Calculated properties

crystal; case; functional; result
TS2 for aqueous cleavage of the Ge-O bond of Ge(OH)-OGeOH (GeO cluster model) by H2O2 with its O-O bond intact; "3 further explicit waters, etchant at 1 mol/L, associative path; at this point: 3 H transfers"; ωB97M-V/SMD//B3LYP-D4; "Wiberg bond index of the Ge–O bond to the leaving group 0.61; IAO-derived charge of the germanium center 0.79 e; net atomic charge of the leaving O from IAO population analysis -0.88 e"
transition state in the aqueous cleavage of the Ge-O bond of Ge(GeH3)2(OH)-OGeH3 (a cluster model of germanium's native oxide) by HF with H3O⁺; "3 further explicit waters, etchant at 1 mol/L, its parts already together, direct path with no adduct; at this point: Ge-F forms, Ge-O breaks and 3 H transfers"; ωB97M-V/SMD//B3LYP-D4; "Wiberg bond index of the Ge–O bond to the leaving group 0.43; IAO-derived charge of the germanium center 0.87 e; net atomic charge of the leaving O from IAO population analysis -0.77 e; Wiberg index of the developing Ge···F bond 0.18"
second transition state in the aqueous cleavage of the Ge-O bond of Ge(OH)3-OSiH3 (a cluster model of SiGe's oxide) by F⁻; "4 further explicit waters, etchant at 1 mol/L, associative path; at this point: Ge-O breaks"; ωB97M-V/SMD//B3LYP-D4; "Wiberg bond index of the Ge–O bond to the leaving group 0.10; IAO-derived charge of the germanium center 1.80 e; net atomic charge of the leaving O from IAO population analysis -1.04 e"
the fourth transition state in the aqueous cleavage of the Ge-O bond of GeF3-OSi(OH)3 (a cluster model of a silicate of Ge) by water; "3 further explicit waters, in pure water, associative path; at this point: H transfer"; ωB97M-V/SMD//B3LYP-D4; "Wiberg bond index of the Ge–O bond to the leaving group 0.26; IAO-derived charge of the germanium center 1.83 e; net atomic charge of the leaving O from IAO population analysis -0.83 e"